Calculated properties

the aqueous cleavage of the Sn-O bond of Sn(OH)3-OSn(OH)3 (a cluster model of SnO2) by acid hydrolysis with H3O⁺, 3 further explicit waters, etchant at 1 mol/L, hydrolysis by PBE0-D3(BJ)/SMD//B3LYP-D4 (remark: this method missed its lab check; includes the metal's uptake of water; the metal may hold too few waters; forms with a further bridge, which can be much lower, were left out) -> ΔG_TS relative to the free reactants for Sn–O bond scission at 25 °C -29.8 kJ mol⁻¹
cleavage of the Sn–O bond by aqueous OH⁻ in the Sn(OH)-OSnOH cluster model of SnO, 3 extra explicit H2O, [etchant] = 1 M, hydrolysis pathway by ωB97M-V/SMD//B3LYP-D4 (remark: this method missed its lab check; no saddle was found, so a constrained structure stands in for it; includes the metal's uptake of water; the metal may hold too few waters; forms with a further bridge, which can be much lower, were left out) -> ΔG_TS relative to the free reactants for Sn–O bond scission at 25 °C -70.6 kJ mol⁻¹
NH3-assisted hydrolysis of the Al–N bond in the AlN cluster model Al(OH)2(H2O)-NHAl(OH)2(H2O) in aqueous solution, 3 extra explicit H2O, [etchant] = 1 M, hydrolysis pathway by ωB97M-V/C-PCM//B3LYP-D4 (remark: this method missed its lab check; includes the metal's uptake of water; the metal may hold too few waters; forms with a further bridge, which can be much lower, were left out) -> ΔG_TS relative to the free reactants for Al–N bond scission at 25 °C 8.7 kJ mol⁻¹, Gibbs free energy of the product complex relative to the separated reactants at 25 °C -79.1 kJ mol⁻¹
cleavage of the Ta–O bond by aqueous OH⁻ in the TaO(OH)2-OTaO(OH)2 cluster model of Ta2O5, 2 extra explicit H2O, [etchant] = 1 M, hydrolysis pathway by PBE0-D3(BJ)/SMD//B3LYP-D4 (remark: this method missed its lab check; in ωB97M-V/SMD it lies below a neighboring minimum, so is no barrier from that side; includes the metal's uptake of water; the metal may hold too few waters; forms with a further bridge, which can be much lower, were left out) -> ΔG(TS) relative to separated reactants (Ta–O bond breaking, H transfer, 25 °C) -61.4 kJ mol⁻¹
aqueous-phase hydrolysis of the Ta-O linkage by H3O⁺ in the TaO(OH)2-OTaO(OH)2 cluster representing Ta2O5, 2 extra explicit H2O, [etchant] = 1 M, hydrolysis pathway by PBE0-D3(BJ)/SMD//B3LYP-D4 (remark: this method missed its lab check; no saddle was found, so a constrained structure stands in for it; includes the metal's uptake of water; the metal may hold too few waters; forms with a further bridge, which can be much lower, were left out) -> ΔG_TS relative to the free reactants for Ta–O bond scission at 25 °C -16.2 kJ mol⁻¹